{"formula": "1T'-tantalum ditelluride", "case": "Sb substitutional on Te (Sb_{Te}) (site 3 of 3), substituted fraction x = 1/18", "xc": "rVV10", "substitution energy E_sub [eV]": 0.84}
{"formula": "SnCu2Te3", "sg": "Imm2, No. 44", "case": "Pb substitutional on Cu (Pb_{Cu}), substituted fraction x = 1/10", "xc": "SevenNet-l3i5 (machine-learned potential)", "substitution energy E_sub [eV]": 0.33}
{"formula": "La4GeAs2", "sg": "I-42d, No. 122", "case": "P substitutional on As (P_{As}), substituted fraction x = 1/8", "xc": "DFT-LDA", "remark": "doubtful: it includes the strain energy of another functional's geometry", "substitution energy E_sub [eV]": 0.04}
{"formula": "BaPd6Sb4", "sg": "P-6m2", "case": "Bi substituting for Sb (9-fold site), 1 in 12", "xc": "r2SCAN+rVV10", "substitution energy E_sub [eV]": 0.63}